DFT results

Q: What does PBE+D3(BJ) give for Au2FI (Amm2)?
A: The transverse acoustic velocity vT in polycrystalline form is 0.848 km/s and the Debye temperature (elastic) is 103.3 K.

Task: estimate the r2SCAN result for layered hexagonal AlN (P63/mmc) (started as P63/mmc).
Answer: transverse acoustic velocity vT in polycrystalline form 6.181 km/s and Debye temperature (elastic) 955.8 K
As measured, AlN (wurtzite, P63mc) has a transverse speed of sound of 6333 m/s and a Debye temperature of 962 K (for T < 300 K).

Task: estimate the PBE result for LiGaAsCl (I212121).
Answer: transverse acoustic velocity vT in polycrystalline form 1.861 km/s and Debye temperature (elastic) 216.1 K

Task: estimate the GFN1-xTB (tight binding) result for anatase TiO2 (I41/amd).
Answer: transverse acoustic velocity vT in polycrystalline form 3.091 km/s and Debye temperature (elastic) 477.6 K
Measurements on TiO2 (rutile, P42/mnm) find a transverse speed of sound of 5.14 km/s (polycrystal, Hill average from single-crystal data) and a Debye temperature of 760 K.